Ir3In (Pm-3m) by SG4 → lowest ω_opt(Γ) (< 0 if imaginary) 101.6 1/cm
Ag8In3Sn (Imm2) by r2SCAN+SOC (remark: doubtful: it includes the strain energy of another functional's geometry) → excess enthalpy over a mechanical mixture of Cmcm Ag2In and Cmcm Ag2Sn -3.111 meV atom⁻¹
HfV2Rh9 (P-3m1), +1.6% biaxial strain in the (0001) plane, other dimensions held by r²SCAN → near-Fermi-level density of states (DOS, window half-width ≈ 0.4 eV) 0.719 states/eV per atom, elastic strain energy 13.79 meV atom⁻¹, average in-plane normal stress (+ tensile, − compressive) 9.416 GPa
ZrAuCuZn (F-43m) by HSE06 → lowest ω_opt(Γ) (< 0 if imaginary) 102.9 1/cm
Li2BaGeO4 (I-42m) by PBEsol → lowest ω_opt(Γ) (< 0 if imaginary) 132.6 1/cm, average high-frequency dielectric constant 3.457, mean long-wavelength refractive index 1.859, Δn (n_e − n_o) 0.023
SnTiGe2Te2 (P4mm), +2.4% uniaxial strain along [001], other dimensions held by TM → near-Fermi-level density of states (DOS, window half-width ≈ 0.2 eV) 0.428 states/eV per atom, elastic strain energy 3.294 meV atom⁻¹, tension-positive uniaxial stress 2.222 GPa
delafossite ScCuO2 (R-3m), +1% biaxial strain in the (11-20) plane by MACE-MPA-0 (machine-learned potential) → elastic strain energy 2.356 meV atom⁻¹, average in-plane normal stress (+ tensile, − compressive) 2.849 GPa
KTlSi (P-6m2) by PBEsol → average volume per atom 31.6 Å³ per atom